{"formula": "zinc-blende MgSe", "sg": "F-43m", "xc": "r2SCAN, without spin-orbit coupling, at 300 K", "density-of-states mass of the electrons [mₑ]": 0.22, "density-of-states mass of the holes [mₑ]": 4.94}
{"formula": "ordered Cd0.25Zn0.75S", "sg": "P-43m", "xc": "a calculation of effective masses (r2SCAN on HSE06's structure, without spin-orbit coupling)", "density-of-states mass of the electrons [mₑ]": 0.19, "density-of-states mass of the holes [mₑ]": 2.53, "mean hole mass [mₑ]": 0.88, "electrons' least distance to the next band, among the states near their edge [eV]": 1.51, "electron mass in the lightest direction [mₑ]": 0.19, "electron mass in the heaviest direction [mₑ]": 0.19}